- a-SiO2 surface, OH coverage 4.1 nm⁻², reaction O-H* + O-Cu(hfac)* → (O)2Cu* + Hhfac (later ligand exchange; following O-H* + Cu(hfac)2 → O-Cu(hfac)* + Hhfac; the grafted Cu is bonded to one O and one OH of the surface), cell cross-section 1.45 nm² parallel to the surface: transition-state theory on r2SCAN+rVV10 (remark: this method missed its lab check on barriers; a higher saddle may lie on the way; a lower path may exist; may be largely strain; one patch of a glass that a learned potential made; the products lie above the transition state) log10(k/s⁻¹) at 100 °C -6.4, log10(k/s⁻¹) at 200 °C -2.3, log10(k/s⁻¹) at 300 °C 0.3, log10(k/s⁻¹) at 400 °C 2.1
- hydroxylated α-Al2O3(0001), with 15.3 bridging OH per nm², reaction O-H* + B(OiPr)3 → O-B(OiPr)2* + iPrOH (first ligand exchange), calculated in a cell of 1.37 square nanometers: transition-state theory on rev-vdW-DF2//r2SCAN+rVV10 (remark: r2SCAN+rVV10 missed its lab check on barriers; a higher saddle may lie on the way; a lower path may exist) log10 k for the surface reaction of the adsorbed reactant (k in s⁻¹, 100 °C) -4.0, log10 k for the surface reaction of the adsorbed reactant (k in s⁻¹, 200 °C) -0.4, log10 k for the surface reaction of the adsorbed reactant (k in s⁻¹, 300 °C) 1.9, log10 k for the surface reaction of the adsorbed reactant (k in s⁻¹, 400 °C) 3.5
- Si(100)-(2×1), with one OH and one H on each dimer, and every OH on the same side of the row, reaction O-H* + O-SiH(NMe2)2* → (O)2SiH(NMe2)* + HNMe2 (later ligand exchange; following O-H* + SiH(NMe2)3 → O-SiH(NMe2)2* + HNMe2; the grafted Si is bonded to one O of the surface), 1.18 nm² cell: transition-state theory on HSE06-D3(BJ)//r2SCAN+rVV10 with a CCSD(T) cluster correction (remark: r2SCAN+rVV10 missed its lab check on barriers; may be largely strain) log10 of the barrier-crossing rate constant (k in s⁻¹) at 100 °C -0.7, log10 of the barrier-crossing rate constant (k in s⁻¹) at 200 °C 2.2, log10 of the barrier-crossing rate constant (k in s⁻¹) at 300 °C 4.1, log10 of the barrier-crossing rate constant (k in s⁻¹) at 400 °C 5.5
- bare (-111) surface of monoclinic HfO2, reaction WF6 → WF5* + F* (dissociative adsorption), cell cross-section 1.31 nm² parallel to the surface: transition-state theory on ωB97M-V//r2SCAN+rVV10 (remark: r2SCAN+rVV10 missed its lab check on barriers) log10 k (s⁻¹) for barrier crossing from the adsorbed state, 100 °C 9.0, log10 k (s⁻¹) for barrier crossing from the adsorbed state, 200 °C 9.8, log10 k (s⁻¹) for barrier crossing from the adsorbed state, 300 °C 10.3, log10 k (s⁻¹) for barrier crossing from the adsorbed state, 400 °C 10.7
- Si0.5Ge0.5(100) with each Si–Ge dimer capped by OH at Si and H at Ge, alternating sides along the row, etch step (*Ge)2(*GeH)Si(OH) + HF(g) + H2O(g) → (*Ge)(*GeH)SiF(OH) + *GeH + H2O(g) (HF breaking the Si-Ge back bond, with H2O as the proton's relay), Si site, starting coordination 1 O (1.66 Å) + 3 Ge (2.39, 2.39, 2.46 Å), rupture of the 2.39 Å bond, lateral cell area 1.22 nm²: transition-state theory on r2SCAN+rVV10 (remark: this method missed its lab check on barriers; a lower path may exist; one random arrangement of the alloy) log₁₀ of the surface reaction rate constant k (s⁻¹) from the adsorbed state at 25 °C -12.3, log₁₀ of the surface reaction rate constant k (s⁻¹) from the adsorbed state at 250 °C -1.8, log₁₀ of the surface reaction rate constant k (s⁻¹) from the adsorbed state at 600 °C 3.9
- O-precovered Pt(111) (θ_O = 0.25 ML, fcc hollow, 2×2), reaction Pt(MeCp)Me3 → C9H15Pt* + H* (dissociative adsorption), cell cross-section 1.07 nm² parallel to the surface: transition-state theory on r2SCAN+rVV10 (remark: this method missed its lab check on barriers; its electronic state is in doubt) log10 k (s⁻¹) for barrier crossing from the adsorbed state, 100 °C -0.4, log10 k (s⁻¹) for barrier crossing from the adsorbed state, 200 °C 2.4, log10 k (s⁻¹) for barrier crossing from the adsorbed state, 300 °C 4.2, log10 k (s⁻¹) for barrier crossing from the adsorbed state, 400 °C 5.5
- otherwise H-passivated Ge(001)-2×1 surface, reaction F* + H* → HF(g) (recombinative desorption) at the two atoms of one dimer (Ge-F and Sn-H), cell cross-section 2.56 nm² parallel to the surface: transition-state theory on r2SCAN+rVV10 (remark: this method missed its lab check on barriers) log10(k/s⁻¹) at 300 °C -1.2, log10(k/s⁻¹) at 400 °C 0.9, log10(k/s⁻¹) at 500 °C 2.5
- LaF3(0001), ligand transfer F* + AlH(CH3)2 → H* + AlF(CH3)2, which hands H to a top La atom (originally bonded to 9 F), simulation cell with a 1.33 nm² cross-section parallel to the surface: transition-state theory on HSE06-D3(BJ)//r2SCAN+rVV10 (remark: r2SCAN+rVV10 missed its lab check on barriers; a higher saddle may lie on the way; a lower path may exist; other bonds change too; the barrier may be largely the molecule's release from another site; the products lie above the transition state; the saddle may be that of another motion) log10 k (k in s⁻¹) at 150 °C, starting from the adsorbed state 0.8, log10 k (k in s⁻¹) at 250 °C, starting from the adsorbed state 2.8, log10 k (k in s⁻¹) at 350 °C, starting from the adsorbed state 4.2
- bare cubic TaN(100), distorted, reaction MoO2Cl2 → MoO2Cl* + Cl* (dissociative adsorption), cell cross-section 1.54 nm² parallel to the surface: transition-state theory on RPBE//r2SCAN+rVV10 (remark: r2SCAN+rVV10 missed its lab check on barriers; its electronic state is in doubt; other bonds change too; the ideal slab's distortion is peculiar to this cell; the saddle may be that of another motion) log10 k (s⁻¹) for barrier crossing from the adsorbed state, 100 °C -1.0, log10 k (s⁻¹) for barrier crossing from the adsorbed state, 200 °C 1.9, log10 k (s⁻¹) for barrier crossing from the adsorbed state, 300 °C 3.8, log10 k (s⁻¹) for barrier crossing from the adsorbed state, 400 °C 5.1
- bare monoclinic ZrO2(-111), reaction AlMe2(OiPr) → AlMe(OiPr)* + Me* (dissociative adsorption), 1.33 nm² cell: transition-state theory on r2SCAN+rVV10 (remark: this method missed its lab check on barriers) log10 k for the surface reaction of the adsorbed reactant (k in s⁻¹, 100 °C) 4.0, log10 k for the surface reaction of the adsorbed reactant (k in s⁻¹, 200 °C) 5.8, log10 k for the surface reaction of the adsorbed reactant (k in s⁻¹, 300 °C) 7.0, log10 k for the surface reaction of the adsorbed reactant (k in s⁻¹, 400 °C) 7.9
- otherwise clean InP(110), reaction Ga(CH3)2* → GaCH3* + CH3* (decomposition of an adsorbed fragment; the group's CH3 moves to a surface In atom that is bonded to its site, and its Ga atom bonds to a surface P atom that is two bonds from its site) at two bonded surface atoms (In-CH3 and P-Ga(CH3)2), 1.47 nm² cell: transition-state theory on ωB97M-V//r2SCAN+rVV10 (remark: r2SCAN+rVV10 missed its lab check on barriers) log10(k/s⁻¹) at 400 °C 5.8, log10(k/s⁻¹) at 550 °C 7.1, log10(k/s⁻¹) at 700 °C 7.9
- otherwise H-covered 3C-SiC(001)-2×1, reaction NH2* → NH* + H* (decomposition of an adsorbed fragment; the group's H moves to a surface Si atom that is bonded to its site) at the two atoms of one dimer (Si-NH2 and bare Si), 1.52 nm² cell: transition-state theory on rev-vdW-DF2//r2SCAN+rVV10 (remark: r2SCAN+rVV10 missed its lab check on barriers; the reference surface relaxed to a lower form) log10(k/s⁻¹) at 1100 °C 5.9, log10(k/s⁻¹) at 1350 °C 7.1, log10(k/s⁻¹) at 1600 °C 8.0